| Compound | System | Theory | Remark | Result |
|---|---|---|---|---|
| splitting of chemisorbed SiH2F into adsorbed SiH2 and a fluorine adatom on Si-terminated C54-type TiSi2(111) | - | harmonic transition-state theory on optB88-vdW//rev-vdW-DF2 | the same calculation in rev-vdW-DF2 missed its lab check on barriers | log10 of the forward rate constant in s⁻¹ at 200 °C 9.7; log10 of the forward rate constant in s⁻¹ at 300 °C 10.3; log10 of the forward rate constant in s⁻¹ at 400 °C 10.7; lg(k_rev/s⁻¹) at 300 °C, site-normalised, unit coverages 10.3 |
| *MoBr4 + *SiI3 → *MoBr3 + *SiBrI3 on Si-terminated Mo3Si(110) | - | harmonic transition-state theory on RPBE//rev-vdW-DF2 | - | log10 of the site-normalized forward rate constant in s⁻¹ at unit coverages, 200 °C 0.7; log10 of the site-normalized forward rate constant in s⁻¹ at unit coverages, 300 °C 2.8; log10 of the site-normalized forward rate constant in s⁻¹ at unit coverages, 400 °C 4.3; lg(k_rev/s⁻¹) at 300 °C, site-normalised, unit coverages 2.2 |
| dissociation of adsorbed CH3CHCH into adsorbed CH3CCH and H on the Ni/Si-terminated NiSi(111) surface | - | harmonic transition-state theory on RPBE//rev-vdW-DF2 | - | log10 of the forward rate constant in s⁻¹ at 200 °C -1.3; log10 of the forward rate constant in s⁻¹ at 300 °C 1.2; log10 of the forward rate constant in s⁻¹ at 400 °C 3.0; lg(k_rev/s⁻¹) at 300 °C, site-normalised, unit coverages 0.5 |
| reaction star-C4* → CCC* + C* on Si-terminated PtSi(011) (axes b < a < c) | star-C4: three bare carbon atoms around a fourth | harmonic transition-state theory on RPBE//rev-vdW-DF2 | the surface itself rearranges | log10 of the forward rate constant in s⁻¹ at 200 °C 6.5; log10 of the forward rate constant in s⁻¹ at 300 °C 7.7; log10 of the forward rate constant in s⁻¹ at 400 °C 8.6; lg(k_rev/s⁻¹) at 300 °C, site-normalised, unit coverages -0.2 |
| the reaction Mo(N(CH3)2)* → Mo* + N(CH3)2* on Si-terminated Mo5Si3(110) | - | harmonic transition-state theory on r²SCAN+rVV10//rev-vdW-DF2 | the same calculation in rev-vdW-DF2 missed its lab check on barriers | log10 of the forward rate constant in s⁻¹ at 200 °C -3.0; log10 of the forward rate constant in s⁻¹ at 300 °C -0.3; log10 of the forward rate constant in s⁻¹ at 400 °C 1.6; lg(k_rev/s⁻¹) at 300 °C, site-normalised, unit coverages 4.9 |
| BOC(CH3)(CHC(CH3)(O))* → acac* + B* on the Mo(110) surface | acac: acetylacetonate | harmonic transition-state theory on r²SCAN+rVV10//rev-vdW-DF2 | the same calculation in rev-vdW-DF2 missed its lab check on barriers | log10 of the forward rate constant in s⁻¹ at 200 °C 2.0; log10 of the forward rate constant in s⁻¹ at 300 °C 3.8; log10 of the forward rate constant in s⁻¹ at 400 °C 5.0; lg(k_rev/s⁻¹) at 300 °C, site-normalised, unit coverages 0.5 |
| reaction dmap* + CH3OH* → Hdmap* + CH3O* on Ni(111) | Hdmap: 1-dimethylamino-2-propanol, dmap: 1-dimethylamino-2-propoxide | harmonic transition-state theory on r²SCAN+rVV10//rev-vdW-DF2 | the same calculation in rev-vdW-DF2 missed its lab check on barriers | log10 of the site-normalized forward rate constant in s⁻¹ at unit coverages, 200 °C 6.7; log10 of the site-normalized forward rate constant in s⁻¹ at unit coverages, 300 °C 7.5; log10 of the site-normalized forward rate constant in s⁻¹ at unit coverages, 400 °C 8.1; lg(k_rev/s⁻¹) at 300 °C, site-normalised, unit coverages 10.8 |
| the reaction H2* → 2 H* on Ir(111) precovered with 23.3 B per nm² | 1.03 nm² cell | harmonic transition-state theory on optB88-vdW//rev-vdW-DF2 | the same calculation in rev-vdW-DF2 missed its lab check on clean surfaces' barriers; the search may have missed a lower arrangement of the layer | log10 of the forward rate constant in s⁻¹ at 200 °C 6.5; log10 of the forward rate constant in s⁻¹ at 300 °C 7.1; log10 of the forward rate constant in s⁻¹ at 400 °C 7.6; lg(k_rev/s⁻¹) at 300 °C, site-normalised, unit coverages -1.7; log10 of the reactive sticking probability at 300 °C -4.1 |
| conversion of the ring species cyclo[C(CC)CHCHC(CH2)CHCH]* to cyclo[C(CC)CHCHC(CH)CHCH]* with release of H* onto Ru(0001) | - | harmonic transition-state theory on RPBE//rev-vdW-DF2 | - | log10 of the forward rate constant in s⁻¹ at 200 °C 6.8; log10 of the forward rate constant in s⁻¹ at 300 °C 7.8; log10 of the forward rate constant in s⁻¹ at 400 °C 8.6; lg(k_rev/s⁻¹) at 300 °C, site-normalised, unit coverages 7.7 |
| reaction AlCl3* → AlCl2* + Cl* on Al/Ni-terminated NiAl(110) precovered with 7.5 Cl per nm² | slab area 0.94 × 10⁻¹⁴ cm² per cell | harmonic transition-state theory on r²SCAN+rVV10//rev-vdW-DF2 | the same calculation in rev-vdW-DF2 missed its lab check on clean surfaces' barriers; the layer rearranges into a higher form than its reference, and a lower one may exist; an adsorbed state may be short-lived; the barrier may be too high, as the path starts above the reactants' lowest state; the saddle has no imaginary mode on a rigid slab; may be too fast, as any rise to the separated fragments isn't counted | log10 of the forward rate constant in s⁻¹ at 200 °C 3.5; log10 of the forward rate constant in s⁻¹ at 300 °C 5.0; log10 of the forward rate constant in s⁻¹ at 400 °C 6.1 |
| reaction Ir(EtCp)* → Ir* + (EtCp)* on Al/Ir-terminated IrAl(110) | - | harmonic transition-state theory on r²SCAN+rVV10//rev-vdW-DF2 | the same calculation in rev-vdW-DF2 missed its lab check on barriers; the barrier may be too low, as DFT didn't follow the whole path; a much lower path may exist; DFT didn't follow the whole path | log10 of the forward rate constant in s⁻¹ at 200 °C -11.7; log10 of the forward rate constant in s⁻¹ at 300 °C -7.5; log10 of the forward rate constant in s⁻¹ at 400 °C -4.6; lg(k_rev/s⁻¹) at 300 °C, site-normalised, unit coverages 3.2 |
| reaction H2O* + O* → 2 OH* on N-terminated ε-TaN(10-11) | - | harmonic transition-state theory on optB88-vdW//rev-vdW-DF2 | the same calculation in rev-vdW-DF2 missed its lab check on barriers | log10 of the site-normalized forward rate constant in s⁻¹ at unit coverages, 200 °C 9.2; log10 of the site-normalized forward rate constant in s⁻¹ at unit coverages, 300 °C 9.8; log10 of the site-normalized forward rate constant in s⁻¹ at unit coverages, 400 °C 10.1; lg(k_rev/s⁻¹) at 300 °C, site-normalised, unit coverages 4.2 |
| the reaction Rh(acac)(CO)2* → Rh(CH3C(O)CHC(CH2)O)(CO)2* + H* on Rh(111) precovered with 10.2 Si per nm² | 1.57 nm² cell, acac: acetylacetonate | harmonic transition-state theory on RPBE//rev-vdW-DF2 | may be too fast, as any rise to the separated fragments isn't counted | log10 of the forward rate constant in s⁻¹ at 200 °C 1.6; log10 of the forward rate constant in s⁻¹ at 300 °C 3.5; log10 of the forward rate constant in s⁻¹ at 400 °C 4.8; log10 of the reactive sticking probability at 300 °C -0.7 |
| elementary step Si3H8* + * → SiH3SiH2* + SiH3* on Si-terminated NbSi2(10-12) | - | harmonic transition-state theory on r²SCAN+rVV10//rev-vdW-DF2 | the same calculation in rev-vdW-DF2 missed its lab check on barriers; it probably has a faster way to split; no saddle was found on the path | log10 of the forward rate constant in s⁻¹ at 200 °C 13.0; log10 of the forward rate constant in s⁻¹ at 300 °C 13.1; log10 of the forward rate constant in s⁻¹ at 400 °C 13.1; lg(k_rev/s⁻¹) at 300 °C, site-normalised, unit coverages 4.0; log10 of the reactive sticking probability at 300 °C 0.0 |
| the reaction Al(C2H5)Cl* → Al(C2H5)* + Cl* on Al-terminated RuAl(100) | - | harmonic transition-state theory on r²SCAN+rVV10//rev-vdW-DF2 | the same calculation in rev-vdW-DF2 missed its lab check on barriers | log10 of the forward rate constant in s⁻¹ at 200 °C 5.1; log10 of the forward rate constant in s⁻¹ at 300 °C 6.5; log10 of the forward rate constant in s⁻¹ at 400 °C 7.5; lg(k_rev/s⁻¹) at 300 °C, site-normalised, unit coverages 11.3 |
| forward step Al(CH3CH(CH2)CH3)* → Al* + CH3CH(CH2)CH3* on the mixed Al/Rh-terminated RhAl(110) surface | - | harmonic transition-state theory on r²SCAN+rVV10//rev-vdW-DF2 | the same calculation in rev-vdW-DF2 missed its lab check on barriers | log10 of the forward rate constant in s⁻¹ at 200 °C -3.0; log10 of the forward rate constant in s⁻¹ at 300 °C -0.3; log10 of the forward rate constant in s⁻¹ at 400 °C 1.5; lg(k_rev/s⁻¹) at 300 °C, site-normalised, unit coverages 7.9 |